Relaxed structures from a DFT study of interstitial Zn at the Ga core of the perfect 60° dislocation in GaAs (F-43m)

They can include metastable forms and reference structures, such as a clean host or a free molecule. Learned potentials proposed many of the starting structures, and made any amorphous part.

The defect in the dipole's cell (As288Ga288Zn, charge -2), relaxed in r2SCAN:
577
Lattice="18.9511 -19.7375 -0.8986 22.6495 19.7375 0.508 0 0 16.0337" pbc="T T T"
As 24.766 -0.439 -0.182
Ga 26.979 0.5 -0.18
As 23.003 -3.712 0.032
Ga 18.334 -2.887 0.01
Ga 25.315 -2.881 0.013
Ga 23.176 -6.172 0.148
As 16.098 -3.762 0.092
As 20.649 -16.857 0.201
Ga 16.107 -16.048 0.249
Ga 23.027 -16.021 0.202
As 23.191 -13.554 0.235
As 25.612 -10.264 0.235
Ga 20.921 -9.456 0.224
As 20.869 -6.998 0.17
As 27.97 -6.89 0.211
Ga 16.262 -6.205 0.226
As 30.381 -3.394 0.208
As 16.268 -13.593 0.318
Ga 25.556 -12.753 0.255
Ga 18.57 -12.748 0.26
As 18.617 -10.293 0.266
Ga 27.959 -9.406 0.276
Ga 30.322 -5.931 0.296
Ga 14.058 -9.498 0.383
As 14.007 -7.073 0.389
Ga 11.649 -3.026 0.415
As 11.145 -0.651 0.387
As 11.775 -10.311 0.507
Ga 32.891 -2.724 0.468
Ga 9.475 -6.375 0.62
As 40.451 -0.439 0.637
As 33.565 -0.305 0.562
Ga 35.944 0.413 0.619
As 7.163 -7.054 0.725
As 9.474 -3.991 0.742
As 36.452 2.847 0.812
Ga 5.178 -2.855 0.873
Ga 1.213 0.443 1.034
Ga 32.093 3.923 1.003
Ga 34.424 7.014 0.951
As 5.724 -0.439 1.067
Ga 8.146 0.332 1.066
As 8.827 2.747 1.14
As 32.112 6.322 1.053
Ga 29.811 10.273 1.168
As 29.852 3.107 1.253
Ga 11.36 3.457 1.273
As 11.316 6.009 1.258
Ga 13.652 6.933 1.337
Ga 27.545 7.098 1.292
As 13.657 9.453 1.282
As 27.511 9.515 1.286
As 16.068 12.761 1.341
Ga 25.332 13.594 1.346
As 18.404 6.147 1.424
As 25.299 6.196 1.389
Ga 20.71 6.978 1.426
As 20.67 9.44 1.385
Ga 16.004 10.276 1.351
Ga 22.973 10.279 1.363
As 23.031 12.737 1.379
Ga 18.427 13.556 1.387
As 18.631 16.019 1.433
As 25.512 16.045 1.415
Ga 21.002 16.862 1.449
As 16.25 2.832 1.481
Ga 18.555 3.681 1.517
Ga 25.427 3.748 1.469
As 14.445 -0.549 1.555
As 23.194 2.859 1.552
Ga 16.673 0.382 1.688
Ga 30.255 0.71 1.675
As 21.343 -0.446 1.787
Ga 23.599 0.415 1.787
As 28.143 -0.366 1.901
As 19.512 -3.724 2.039
Ga 21.789 -2.888 2.005
As 26.601 -3.66 2.075
Ga 14.932 -2.936 2.078
Ga 28.952 -2.749 2.121
As 17.196 -16.887 2.241
Ga 19.53 -16.026 2.211
Ga 22.035 -12.734 2.239
As 22.09 -10.271 2.231
Ga 24.421 -9.45 2.229
As 17.414 -7.024 2.231
As 24.386 -6.979 2.169
Ga 19.693 -6.179 2.166
Ga 26.715 -6.129 2.192
As 19.705 -13.567 2.257
Ga 15.162 -12.751 2.337
As 29.121 -10.306 2.299
Ga 17.473 -9.471 2.275
As 31.485 -6.883 2.317
As 15.189 -10.313 2.371
Ga 12.867 -6.278 2.411
Ga 33.863 -6.113 2.44
As 12.751 -3.864 2.399
Ga 10.632 -9.539 2.536
As 34.038 -3.632 2.474
Ga 36.464 -2.867 2.546
As 10.611 -7.137 2.595
As 36.998 -0.438 2.63
Ga 39.369 0.413 2.647
Ga 32.495 0.664 2.601
Ga 6.076 -6.21 2.754
Ga 8.467 -3.096 2.789
Ga 35.421 3.75 2.837
As 6.165 -3.777 2.851
As 35.522 6.181 2.932
As 2.296 -0.412 3.027
As 33.137 3.021 2.96
As 9.057 -0.729 3.093
Ga 4.666 0.44 3.067
As 5.211 2.869 3.102
Ga 7.657 3.627 3.138
Ga 30.981 7.087 3.091
As 30.959 9.496 3.146
As 7.762 6.118 3.164
Ga 10.141 6.904 3.24
As 12.668 2.705 3.318
Ga 28.748 3.888 3.271
As 28.697 6.305 3.269
Ga 12.493 10.332 3.268
Ga 26.389 10.312 3.306
As 26.425 12.748 3.336
Ga 13.149 0.233 3.437
Ga 14.988 3.636 3.44
As 14.877 6.122 3.367
As 21.877 6.157 3.44
Ga 17.206 6.962 3.411
Ga 24.155 7.008 3.395
As 17.181 9.438 3.363
As 24.109 9.459 3.365
Ga 19.51 10.26 3.386
As 19.578 12.724 3.388
Ga 21.904 13.563 3.389
As 22.11 16.021 3.441
Ga 24.441 16.895 3.43
As 26.573 2.914 3.485
Ga 22.035 3.699 3.539
As 19.759 2.853 3.553
As 17.89 -0.451 3.743
Ga 20.149 0.405 3.749
As 24.778 -0.436 3.849
Ga 26.994 0.494 3.831
As 23.015 -3.712 4.038
Ga 18.333 -2.887 4.021
Ga 25.326 -2.87 4.041
As 16.097 -3.762 4.102
As 20.651 -16.856 4.205
Ga 23.028 -16.021 4.209
As 23.191 -13.555 4.243
As 25.609 -10.27 4.244
Ga 20.922 -9.456 4.233
As 20.871 -6.996 4.178
As 27.961 -6.913 4.223
Ga 16.263 -6.204 4.235
Ga 23.18 -6.173 4.158
As 30.338 -3.427 4.206
Ga 16.105 -16.049 4.259
As 16.266 -13.592 4.326
Ga 25.555 -12.758 4.263
Ga 18.569 -12.748 4.269
As 18.618 -10.292 4.274
Ga 27.957 -9.426 4.286
Ga 30.308 -5.975 4.287
Ga 14.06 -9.496 4.392
As 14.008 -7.072 4.398
Ga 11.649 -3.029 4.423
As 11.144 -0.654 4.396
As 11.778 -10.308 4.516
Ga 32.89 -2.737 4.467
Ga 9.474 -6.379 4.628
As 40.473 -0.443 4.629
As 33.503 -0.313 4.596
Ga 35.915 0.425 4.635
As 7.162 -7.059 4.733
As 9.474 -3.994 4.751
As 36.445 2.855 4.824
Ga 5.178 -2.853 4.879
Ga 1.227 0.444 5.034
Ga 32.125 3.93 5.01
Ga 34.43 7.02 4.961
As 5.722 -0.437 5.074
Ga 8.144 0.332 5.074
As 8.826 2.746 5.148
As 32.121 6.328 5.068
Ga 29.811 10.267 5.175
As 29.883 3.116 5.26
Ga 11.359 3.456 5.282
As 11.315 6.007 5.266
Ga 13.652 6.927 5.347
Ga 27.56 7.062 5.296
As 13.659 9.444 5.292
As 27.518 9.489 5.29
As 16.076 12.749 5.343
Ga 25.33 13.6 5.349
As 18.402 6.147 5.433
As 25.305 6.186 5.397
Ga 20.708 6.978 5.434
As 20.668 9.44 5.393
Ga 16.007 10.266 5.356
Ga 22.97 10.283 5.372
As 23.03 12.74 5.387
Ga 18.433 13.55 5.394
As 18.646 16.011 5.437
As 25.511 16.05 5.42
As 16.25 2.832 5.491
Ga 18.553 3.682 5.529
Ga 25.446 3.737 5.483
Ga 21.015 16.859 5.455
As 14.444 -0.548 5.565
As 23.206 2.857 5.562
Ga 16.672 0.382 5.699
As 21.343 -0.447 5.8
As 28.274 -0.363 5.844
Ga 23.598 0.412 5.807
As 19.518 -3.722 6.046
Ga 21.798 -2.887 6.015
As 26.61 -3.652 6.095
Ga 14.931 -2.935 6.087
Ga 30.29 0.874 6.067
As 17.205 -16.884 6.245
Ga 19.537 -16.023 6.217
Ga 22.038 -12.732 6.248
As 22.093 -10.268 6.24
Ga 24.424 -9.448 6.239
As 17.417 -7.021 6.239
As 24.391 -6.974 6.179
Ga 19.695 -6.176 6.175
Ga 26.722 -6.128 6.207
Ga 28.967 -2.771 6.152
As 19.709 -13.565 6.264
Ga 15.168 -12.744 6.348
As 29.12 -10.312 6.311
Ga 17.476 -9.468 6.284
As 31.481 -6.886 6.32
As 15.193 -10.307 6.381
Ga 12.868 -6.277 6.42
Ga 33.866 -6.136 6.438
As 12.75 -3.863 6.408
Ga 10.633 -9.537 6.545
As 34.045 -3.663 6.46
Ga 36.477 -2.873 6.543
As 10.611 -7.135 6.604
As 37.047 -0.448 6.599
Ga 39.402 0.414 6.632
Ga 32.617 0.684 6.686
Ga 6.076 -6.207 6.759
Ga 8.466 -3.095 6.797
As 6.164 -3.775 6.858
Ga 35.441 3.766 6.857
As 35.529 6.193 6.945
As 2.294 -0.41 7.037
As 33.155 3.057 6.991
As 9.056 -0.727 7.101
Ga 4.665 0.44 7.077
As 5.21 2.868 7.11
Ga 7.656 3.625 7.146
Ga 30.986 7.091 7.103
As 7.761 6.116 7.174
Ga 10.141 6.899 7.25
As 30.96 9.499 7.156
As 12.666 2.706 7.327
Ga 28.788 3.866 7.328
As 28.71 6.287 7.285
Ga 12.491 10.326 7.274
Ga 26.386 10.321 7.295
As 26.423 12.754 7.336
Ga 13.148 0.235 7.445
Ga 14.987 3.636 7.449
As 14.877 6.121 7.376
As 21.877 6.157 7.446
Ga 17.206 6.963 7.42
Ga 24.155 7.007 7.398
As 17.182 9.437 7.373
As 24.109 9.459 7.368
Ga 19.51 10.259 7.395
As 19.58 12.723 7.398
Ga 21.906 13.564 7.399
Ga 24.444 16.896 7.44
As 26.602 2.898 7.489
Ga 22.042 3.698 7.546
As 22.114 16.022 7.452
As 19.764 2.855 7.561
As 17.892 -0.449 7.753
As 24.828 -0.434 7.84
Ga 20.153 0.406 7.761
Ga 27.066 0.474 7.812
As 23.022 -3.708 8.048
Ga 18.335 -2.885 8.028
As 16.099 -3.76 8.108
Ga 25.337 -2.873 8.071
As 20.651 -16.856 8.215
Ga 23.028 -16.021 8.218
Ga 20.926 -9.453 8.242
As 20.874 -6.993 8.186
As 27.964 -6.91 8.238
Ga 16.264 -6.202 8.243
Ga 23.183 -6.17 8.17
As 30.358 -3.428 8.215
Ga 16.122 -16.044 8.268
As 16.275 -13.589 8.334
As 23.191 -13.555 8.252
Ga 25.555 -12.758 8.272
Ga 18.576 -12.744 8.277
As 18.621 -10.289 8.283
As 25.61 -10.268 8.254
Ga 27.958 -9.425 8.297
Ga 30.314 -5.976 8.298
Ga 14.061 -9.494 8.4
As 14.009 -7.07 8.407
Ga 11.648 -3.025 8.432
As 11.142 -0.651 8.404
As 11.778 -10.306 8.526
Ga 32.928 -2.776 8.46
As 33.688 -0.395 8.55
Ga 9.475 -6.374 8.635
As 40.464 -0.438 8.641
Ga 36.033 0.416 8.62
As 7.162 -7.05 8.739
As 9.473 -3.99 8.759
As 36.47 2.857 8.833
Ga 5.178 -2.854 8.889
Ga 1.222 0.444 9.045
Ga 32.095 3.928 9.041
Ga 34.426 7.02 8.974
As 5.721 -0.438 9.084
Ga 8.143 0.331 9.083
As 32.116 6.328 9.083
As 8.825 2.746 9.157
Ga 29.811 10.278 9.18
As 29.879 3.064 9.344
Ga 11.358 3.456 9.291
As 11.315 6.007 9.277
Ga 27.545 7.104 9.275
As 13.659 9.445 9.3
As 27.511 9.52 9.282
As 18.403 6.149 9.441
As 25.307 6.187 9.394
Ga 13.652 6.928 9.355
Ga 20.709 6.979 9.441
As 20.669 9.441 9.401
Ga 16.006 10.267 9.366
Ga 22.973 10.282 9.378
As 16.073 12.749 9.354
As 23.031 12.739 9.396
Ga 18.431 13.55 9.401
Ga 25.332 13.596 9.358
As 18.646 16.013 9.444
As 25.511 16.047 9.43
As 16.25 2.834 9.498
Ga 18.554 3.683 9.535
Ga 25.46 3.736 9.483
Ga 21.014 16.863 9.463
As 14.443 -0.545 9.572
As 23.218 2.857 9.565
Ga 16.67 0.384 9.705
As 21.371 -0.44 9.8
As 28.284 -0.385 9.846
Ga 23.637 0.415 9.81
Ga 21.799 -2.884 10.024
As 19.52 -3.718 10.052
As 26.616 -3.654 10.118
Ga 14.933 -2.932 10.094
Ga 19.539 -16.023 10.229
As 22.092 -10.268 10.249
Ga 24.423 -9.446 10.249
As 17.419 -7.018 10.247
As 24.39 -6.975 10.19
Ga 19.697 -6.173 10.183
Ga 26.72 -6.125 10.224
Ga 28.986 -2.777 10.176
As 17.209 -16.885 10.259
As 19.71 -13.565 10.275
Ga 22.038 -12.732 10.258
As 29.119 -10.307 10.322
Ga 17.479 -9.466 10.292
As 31.482 -6.883 10.333
Ga 30.325 0.795 10.25
Ga 15.173 -12.743 10.354
As 15.196 -10.306 10.388
Ga 12.871 -6.271 10.428
As 12.752 -3.858 10.416
Ga 33.866 -6.131 10.452
As 34.053 -3.658 10.483
Ga 32.687 0.628 10.507
Ga 10.638 -9.524 10.552
As 10.615 -7.125 10.613
Ga 36.479 -2.876 10.552
As 37.051 -0.451 10.637
Ga 39.403 0.413 10.658
Ga 6.076 -6.208 10.77
Ga 8.466 -3.095 10.806
As 6.164 -3.775 10.868
Ga 35.442 3.765 10.862
As 2.291 -0.411 11.047
As 33.169 3.02 10.977
As 35.535 6.193 10.951
As 9.056 -0.727 11.111
Ga 4.662 0.439 11.085
As 5.209 2.868 11.12
Ga 30.981 7.122 11.104
Ga 7.656 3.626 11.155
As 7.762 6.118 11.183
As 30.964 9.524 11.163
As 12.667 2.707 11.335
Ga 28.772 4.008 11.292
As 28.681 6.397 11.277
Ga 10.14 6.903 11.259
Ga 12.491 10.332 11.282
Ga 26.387 10.316 11.309
As 26.424 12.752 11.347
As 14.877 6.124 11.386
Ga 17.207 6.965 11.43
Ga 24.159 7.005 11.401
As 17.181 9.44 11.384
As 24.11 9.457 11.376
Ga 19.51 10.261 11.403
As 19.577 12.726 11.407
Ga 21.904 13.565 11.407
Ga 24.441 16.894 11.449
Ga 13.148 0.235 11.454
As 26.621 2.94 11.493
Ga 14.988 3.638 11.457
Ga 22.041 3.699 11.545
As 21.879 6.157 11.451
As 22.109 16.023 11.462
As 19.763 2.855 11.564
As 17.895 -0.449 11.753
Ga 20.156 0.406 11.757
Ga 27.062 0.512 11.772
As 24.832 -0.427 11.866
Ga 18.336 -2.884 12.034
As 16.099 -3.758 12.116
As 23.02 -3.701 12.052
Ga 25.34 -2.875 12.1
As 20.653 -16.857 12.226
Ga 23.029 -16.021 12.228
As 20.874 -6.992 12.194
Ga 23.182 -6.164 12.179
As 30.358 -3.404 12.245
Ga 16.118 -16.046 12.278
As 16.272 -13.591 12.344
As 23.192 -13.554 12.261
Ga 25.557 -12.754 12.281
Ga 18.574 -12.745 12.287
As 18.62 -10.289 12.291
As 25.612 -10.264 12.263
Ga 20.925 -9.452 12.251
Ga 27.958 -9.408 12.307
As 27.969 -6.893 12.252
Ga 16.266 -6.2 12.251
Ga 30.319 -5.931 12.299
Ga 14.066 -9.489 12.408
As 14.011 -7.066 12.415
Ga 11.649 -3.025 12.441
As 11.142 -0.65 12.414
As 11.783 -10.295 12.533
Ga 32.877 -2.766 12.458
As 33.613 -0.36 12.538
Ga 9.475 -6.373 12.645
Ga 35.981 0.413 12.642
As 40.467 -0.441 12.661
As 7.162 -7.05 12.751
As 9.475 -3.99 12.768
Ga 30.177 0.93 12.762
As 36.464 2.85 12.838
Ga 5.177 -2.854 12.898
Ga 32.122 3.964 13.002
Ga 34.438 7.034 12.976
As 5.719 -0.437 13.094
Ga 8.142 0.332 13.092
Ga 1.223 0.443 13.058
As 32.126 6.358 13.076
As 8.825 2.747 13.166
Ga 29.81 10.279 13.193
As 29.848 3.273 13.314
Ga 11.359 3.458 13.299
As 11.315 6.009 13.285
Ga 27.537 7.109 13.309
As 13.657 9.453 13.312
As 27.509 9.524 13.307
As 18.404 6.149 13.449
As 25.301 6.188 13.406
Ga 13.652 6.934 13.365
Ga 20.711 6.979 13.449
As 20.67 9.441 13.41
Ga 16.005 10.273 13.377
Ga 22.974 10.281 13.387
As 23.03 12.739 13.404
As 16.069 12.756 13.37
Ga 18.428 13.553 13.413
Ga 25.332 13.595 13.368
As 25.51 16.047 13.439
As 16.251 2.833 13.506
Ga 18.555 3.683 13.541
Ga 25.444 3.736 13.482
As 18.638 16.014 13.461
Ga 21.009 16.861 13.476
As 14.446 -0.547 13.579
As 23.202 2.862 13.569
Ga 16.675 0.383 13.711
As 21.347 -0.446 13.802
Ga 23.601 0.419 13.805
As 28.253 -0.345 13.934
Ga 21.794 -2.888 14.027
As 19.515 -3.722 14.061
As 26.637 -3.614 14.117
Ga 14.933 -2.934 14.103
Ga 19.535 -16.024 14.238
As 24.392 -6.972 14.196
Ga 19.694 -6.177 14.191
Ga 26.71 -6.079 14.222
Zn 28.997 -2.76 14.19
As 17.204 -16.887 14.268
As 19.708 -13.566 14.283
Ga 22.037 -12.732 14.265
As 22.092 -10.268 14.257
As 29.121 -10.303 14.328
Ga 17.475 -9.47 14.301
Ga 24.422 -9.442 14.256
As 17.416 -7.023 14.256
As 31.475 -6.862 14.343
Ga 15.165 -12.75 14.363
As 15.191 -10.311 14.397
Ga 12.869 -6.275 14.437
As 12.752 -3.861 14.424
Ga 33.856 -6.11 14.465
As 34.021 -3.633 14.494
Ga 32.651 0.689 14.509
Ga 10.633 -9.532 14.561
As 10.612 -7.132 14.621
Ga 36.454 -2.87 14.563
As 37.027 -0.447 14.65
Ga 39.385 0.412 14.668
Ga 6.076 -6.207 14.78
Ga 8.467 -3.094 14.815
As 6.165 -3.775 14.877
Ga 35.432 3.75 14.863
As 33.131 3.048 14.972
As 35.524 6.182 14.956
As 9.057 -0.727 15.118
As 2.289 -0.412 15.06
Ga 4.662 0.439 15.097
As 5.21 2.868 15.129
Ga 30.977 7.099 15.114
Ga 7.657 3.627 15.164
As 7.763 6.119 15.191
As 30.96 9.506 15.172
Ga 30.304 0.336 15.264
As 12.669 2.706 15.343
Ga 28.724 3.948 15.345
As 28.681 6.352 15.302
Ga 10.141 6.907 15.267
Ga 12.489 10.349 15.293
Ga 26.385 10.321 15.327
As 14.878 6.124 15.393
Ga 17.208 6.965 15.438
Ga 24.156 7.006 15.413
As 17.181 9.441 15.392
As 24.109 9.458 15.387
Ga 19.51 10.261 15.412
As 19.576 12.726 15.417
As 26.424 12.755 15.36
Ga 21.904 13.563 15.417
Ga 13.151 0.235 15.461
As 26.565 2.926 15.514
Ga 14.989 3.638 15.465
As 21.877 6.158 15.462
As 22.108 16.021 15.473
Ga 24.44 16.893 15.459
As 19.761 2.853 15.573
Ga 22.037 3.7 15.556
As 17.892 -0.451 15.765
Ga 20.153 0.404 15.767
